Simulation summary

Task: estimate the LDA result for a (100) slab of NiTiSi (space group P4/nmm, no. 129) (film thickness 7.2 Å).
Answer: vacuum work function 4.19 eV

Q: What does PBEsol give for a (010) slab of NbTiSi₄ (space group Amm2, no. 38) (film thickness 5.3 Å)?
A: The vacuum work function is 4.60 eV.

Task: estimate the PBE result for a (001) film of Sr2MnO4 (about 12 Å thick, with Pb for the outermost Sr).
Answer: vacuum work function 4.10 eV

Task: estimate the LDA result for a (001) film of PbS (about 15 Å thick, with Zn for the outermost Pb).
Answer: vacuum work function 5.65 eV

Q: What does r2SCAN give for a (110) slab of MoB₄ (space group Immm, no. 71) (film thickness 7.6 Å)?
A: The vacuum work function is 5.06 eV.

Task: estimate the RPBE result for a (111) film of ordered Mg₀.₇₅Cd₀.₂₅ (≈13 Å thick, Cd → Al substitution at the outermost Cd sites).
Answer: vacuum work function 3.34 eV

Task: estimate the RPBE result for the (001) surface of Mo (space group Im-3m) (11.0 Å film).
Answer: vacuum work function 3.75 eV
As measured, it has a work function of 4.53 eV (bcc, single crystal, (001) face).

Q: What does LDA give for a (10-10) slab of SnGa (space group P6₃/mmc, no. 194) (film thickness 15.3 Å)?
A: The vacuum work function is 4.38 eV.

Q: What does SCAN give for Sn substituting for Sb (site 2 of 2) in a sheet of Sb4S3Te3 (1 in 8) (remark: doubtful)?
A: The vacuum work function is 5.23 eV.

Q: What does LDA give for a sheet of vulcanite CuTe (space group Pmmn, no. 59) (4-layer)?
A: The vacuum work function is 4.80 eV.

Task: estimate the r2SCAN result for a (010) slab of Nb₂TaC₃ (space group Immm, no. 71) (film thickness 8.9 Å).
Answer: vacuum work function 3.45 eV

Task: estimate the r2SCAN+D3(BJ)-ATM result for the neutral V_Tl defect in a sheet of Tl₂O (simulation box of 36 atoms).
Answer: vacuum work function 4.96 eV

Task: estimate the PBEsol result for a (010) slab of ordered NiGe₀.₅Si₀.₅ (space group Pmc2₁, no. 26) (film thickness 5.6 Å).
Answer: vacuum work function 4.50 eV

Task: estimate the PBE result for a (100) slab of D023 Al₃Zr (film thickness 6.0 Å).
Answer: vacuum work function 4.28 eV
In experiments on Al3Zr (phase not stated), the work function is 3.31 eV (1400 K, approximate).

Task: estimate the LDA result for a sheet of GaTlSeTe (space group P-3m1, no. 164) (2-layer).
Answer: vacuum work function 4.89 eV

Task: estimate the r2SCAN result for a (100) slab of ordered Zr₀.₅Ti₀.₅Si (space group Pmn2₁, no. 31) (film thickness 3.7 Å).
Answer: vacuum work function 4.04 eV

Q: What does PBE give for a (110) slab of PtHfSi (space group Pnma, no. 62) (film thickness 5.0 Å)?
A: The vacuum work function is 4.51 eV.

Task: estimate the WC result for a (110) film of Hg₂K (thickness: approx. 9 Å).
Answer: vacuum work function 2.82 eV

Q: What does rSCAN give for a sheet of ordered MoTe₀.₅Se₁.₅ (remark: doubtful)?
A: The vacuum work function is 4.86 eV.

Q: What does PBEsol give for a (11-20) slab of PtSb₂ (space group P-3m1, no. 164) (film thickness 3.9 Å)?
A: The vacuum work function is 4.66 eV.

Q: What does PBEsol give for the (010) surface of HfZrTiN3 (space group Imm2) (6.7 Å film)?
A: The vacuum work function is 2.47 eV.

Q: What does r2SCAN give for a sheet of SnTiSe₄ (space group P2/m, no. 10) (2-layer)?
A: The vacuum work function is 5.98 eV.

Q: What does PBEsol give for a (001) slab of InTa₄Te₄Se₄ (space group F-43m, no. 216) (film thickness 5.6 Å)?
A: The vacuum work function is 4.60 eV.

Task: estimate the PBE result for the neutral Ga_Te defect in a sheet of GaTe (simulation box of 36 atoms) (remark: doubtful).
Answer: vacuum work function 4.67 eV